Calculations on the N-S pair (interstitial N and S off-centre on a vacant Al site) in Al (space group No. 225) (periodic simulation cell of 108 sites) with RPBE on rescaled r2SCAN geometries (remark: not checked against measurements; takes r2SCAN's k-mesh correction, which is too large for this functional; may include binding to the vacancy beside S) yield a binding energy (of the most stable configuration found, positive if they attract) of 0.386 eV.
With HSE06+rVV10 on r2SCAN+rVV10 geometries, we obtain for single Hf atom on freestanding 1H-WSe2 monolayer with an Se divacancy formed by removing the top and bottom Se atoms of one column (remark: the same calculation in r2SCAN+rVV10 missed its lab check) a binding energy (at its deepest site, against the free atom, positive if bound) of 6.03 eV, an energy relative to the free atom (at the transition state for passing through) of -2.89 eV, an energy relative to an adatom on the pristine sheet (at its deepest site) of -4.39 eV and an energy relative to an adatom on the pristine sheet (at the transition state for passing through) of -1.24 eV.
With HSE06+rVV10 on r2SCAN+rVV10 geometries, we obtain for one Ru atom on free-standing single-layer 1T-PtSe2 with one Pt atom removed (remark: the same calculation in r2SCAN+rVV10 missed its lab check; a much deeper state that heals the lattice may be missing; a lower state that displaces an atom of the sheet isn't counted) a binding energy (at its deepest site, against the free atom, positive if bound) of 6.26 eV and an energy relative to an adatom on the pristine sheet (at its deepest site) of -3.72 eV.
Calculations on one Rh atom on free-standing pristine monolayer 1H-NbS2 with rev-vdW-DF2 (remark: the same calculation in r2SCAN+rVV10 missed its lab check) yield a binding energy (at its deepest site, against the free atom, positive if bound) of 5.47 eV, an energy relative to the free atom (at the transition state for passing through) of -2.79 eV, an energy relative to bulk Rh (at its deepest site) of 0.64 eV and an energy relative to bulk Rh (at the transition state for passing through) of 3.33 eV.
With rev-vdW-DF2 on r2SCAN+rVV10 geometries, we obtain for one magnesium atom on free-standing monolayer 1H-WSe2 with oxygen in place of one selenium of the upper face (remark: the same calculation in r2SCAN+rVV10 missed its lab check) a binding energy (at its deepest site, against the free atom, positive if bound) of 0.79 eV, an energy relative to the free atom (at the transition state for passing through) of 3.87 eV, an energy relative to an adatom on the pristine sheet (at its deepest site) of -0.54 eV and an energy relative to an adatom on the pristine sheet (at the transition state for passing through) of 4.13 eV.
With r2SCAN+rVV10, we obtain for single In atom on free-standing ML 1H-MoS2 with a pair of nearest-neighbour vacant S columns (remark: this method missed its lab check) a binding energy (at its deepest site, against the free atom, positive if bound) of 2.86 eV, an energy relative to the free atom (at the transition state for passing through) of -0.06 eV, an energy relative to bulk In (at its deepest site) of -0.22 eV, an energy relative to bulk In (at the transition state for passing through) of 2.59 eV, an energy relative to an adatom on the pristine sheet (at its deepest site) of -1.46 eV and an energy relative to an adatom on the pristine sheet (at the transition state for passing through) of 1.34 eV.
Calculations on one Au atom on free-standing pristine monolayer 1H-MoTe2 with HSE06+rVV10 on r2SCAN+rVV10 geometries (remark: the same calculation in r2SCAN+rVV10 missed its lab check) yield a binding energy (at its deepest site, against the free atom, positive if bound) of 1.25 eV and an energy relative to the free atom (at the transition state for passing through) of 0.48 eV.
Calculations on Mo adatom on freestanding pristine 1H-MoS2 monolayer, biaxially stretched by 4% with rev-vdW-DF2 on r2SCAN+rVV10 geometries (remark: the same calculation in r2SCAN+rVV10 missed its lab check) yield a binding energy (at its deepest site, against the free atom, positive if bound) of 3.89 eV.
With rev-vdW-DF2 on r2SCAN+rVV10 geometries, we obtain for one Sb atom on a freestanding ML h-BN membrane with a single N-site vacancy (V_N) (remark: the same calculation in r2SCAN+rVV10 missed its lab check) a binding energy (at its deepest site, against the free atom, positive if bound) of 4.30 eV, an energy relative to the free atom (at the transition state for passing through) of 2.10 eV, an energy relative to an adatom on the pristine sheet (at its deepest site) of -4.12 eV and an energy relative to an adatom on the pristine sheet (at the transition state for passing through) of 2.27 eV.
With RPBE on rescaled r2SCAN geometries, we obtain for the F-O pair (F off-centre on a vacant Mo site and interstitial O) in Mo (space group No. 229) (108-site supercell, F–O distance 2.23 Å, no shared host neighbors, F coordinated by 3 Mo and O by 5 Mo) (remark: not checked against measurements; may include binding to the vacancy beside F; the interaction reaches far, so further shells and periodic images may matter) a binding energy (positive if they attract) of 1.994 eV.
Calculations on single Ni atom on freestanding pristine monolayer GaS with RPBE on r2SCAN+rVV10 geometries (remark: the same calculation in r2SCAN+rVV10 missed its lab check) yield a binding energy (at its deepest site, against the free atom, positive if bound) of 3.11 eV and an energy relative to the free atom (at the transition state for passing through) of -1.48 eV.
Calculations on Ta single atom + V_Se(top) in free-standing 1H-WSe2 monolayer with HSE06+rVV10 on r2SCAN+rVV10 geometries (remark: the same calculation in r2SCAN+rVV10 missed its lab check) yield a binding energy (at its deepest site, against the free atom, positive if bound) of 6.24 eV, an energy relative to the free atom (at the transition state for passing through) of -1.73 eV, an energy relative to an adatom on the pristine sheet (at its deepest site) of -4.39 eV and an energy relative to an adatom on the pristine sheet (at the transition state for passing through) of 0.12 eV.
Calculations on one In atom on free-standing graphene with a four-atom vacancy (one C plus its three nearest neighbours removed) whose 6 rim atoms each carry one H with r2SCAN+rVV10 (remark: this method missed its lab check) yield a binding energy (at its deepest site, against the free atom, positive if bound) of 1.67 eV, an energy relative to the free atom (at the transition state for passing through) of 0.71 eV, an energy relative to bulk In (at its deepest site) of 0.97 eV, an energy relative to bulk In (at the transition state for passing through) of 3.35 eV, an energy relative to an adatom on the pristine sheet (at its deepest site) of -0.73 eV and an energy relative to an adatom on the pristine sheet (at the transition state for passing through) of 1.65 eV.
With HSE06+rVV10 on r2SCAN+rVV10 geometries, we obtain for individual Li atom on a free-standing graphene membrane with one C vacancy, its 3 undercoordinated neighbours replaced by N (remark: the same calculation in r2SCAN+rVV10 missed its lab check) a binding energy (at its deepest site, against the free atom, positive if bound) of 4.90 eV, an energy relative to the free atom (at the transition state for passing through) of -3.96 eV, an energy relative to an adatom on the pristine sheet (at its deepest site) of -3.58 eV and an energy relative to an adatom on the pristine sheet (at the transition state for passing through) of -2.64 eV.
With RPBE on r2SCAN+rVV10 geometries, we obtain for one Ni atom on free-standing monolayer h-BN with a single B vacancy, at 2% biaxial tension (remark: the same calculation in r2SCAN+rVV10 missed its lab check) a binding energy (at its deepest site, against the free atom, positive if bound) of 7.23 eV, an energy relative to the free atom (at the transition state for passing through) of -6.40 eV, an energy relative to an adatom on the pristine sheet (at its deepest site) of -6.66 eV and an energy relative to an adatom on the pristine sheet (at the transition state for passing through) of -5.84 eV.
Calculations on one Y atom on free-standing monolayer 1T-SnS2 with one S vacancy in the upper face with RPBE on r2SCAN+rVV10 geometries (remark: the same calculation in r2SCAN+rVV10 missed its lab check) yield a binding energy (at its deepest site, against the free atom, positive if bound) of 7.23 eV, an energy relative to the free atom (at the transition state for passing through) of -5.13 eV, an energy relative to an adatom on the pristine sheet (at its deepest site) of -2.00 eV and an energy relative to an adatom on the pristine sheet (at the transition state for passing through) of 0.10 eV.